First-principles data

| Formula | Symmetry | Case | Theory | Remark | Result | lab value |
|---|---|---|---|---|---|---|
| TiSiC2 | P63mc | - | DFT (r2SCAN) | - | calculated minimum direct energy gap 1.284 eV | - |
| B2 RuAl | Pm-3m | on the lattice of RuGa | LAK | - | N(E) within ~0.2 eV of EF 0.834 states/eV per atom; average band velocity magnitude at EF 5.398 10⁵ m/s | - |
| KMoS2 | P-1, No. 2 | +2% strain along the [100] axis, no transverse cell relaxation | SevenNet-l3i5 (machine-learned potential) | doubtful | energy relative to the unstrained structure 2.868 meV atom⁻¹; stress along the uniaxial loading direction (positive for tension) 2.250 GPa | - |
| Al4Te2SeS | P3m1, No. 156 | - | PBE+D3(BJ) | - | lowest zone-center optical phonon frequency (negative if imaginary) 22.84 cm-1 | - |
| Y4Se3 | R-3m, No. 166 | - | DFT (PBE) | - | cell volume per atom 26.0 Å3/atom | - |
| Sb (elemental antimony) | Pm-3m, No. 221 | - | vdW-DF-cx | - | B0 62 GPa | Sb (R-3m): bulk modulus 40.4 GPa (piston-cylinder compression) |
| PbGe | F-43m, No. 216 | constrained to the SnGe lattice | DFT (PBE) | - | N(E) within ~0.2 eV of EF 0.139 states/eV per atom | - |
| Mg5Cd3Te8 | P222, No. 16 | - | PET-MAD-S 1.6 (machine-learned potential) | - | cell volume per atom 34.2 Å3/atom | - |